First-principles data

Crystal	Space group	Functional	Result
Ca2AgTeO6	P1	DFT (r2SCAN)	energy above hull (E$_{hull}$) 69 meV/atom; cohesive energy (E$_{coh}$) 4.50 eV/atom; ρ$_{calc}$ 5.16 g/cm^3; formation enthalpy with spin-orbit coupling -1.859 eV/atom
orthorhombic C₃H₇CoNO₇	#19	r2SCAN+U+rVV10	total magnetic moment per atom 0.0 μ_B/atom
NiCu$_5$Al$_6$	Cmmm	DFT (r2SCAN)	theoretical bandgap energy 0.0 eV
Y2In3NpTe6	C2/m	r2SCAN+rVV10	mean atoms-in-molecules (AIM) basin volume for Y 16.8 Å^3; mean atoms-in-molecules (AIM) basin volume for In 29.7 Å^3; mean atoms-in-molecules (AIM) basin volume for Np 23.9 Å^3; mean atoms-in-molecules (AIM) basin volume for Te 43.2 Å^3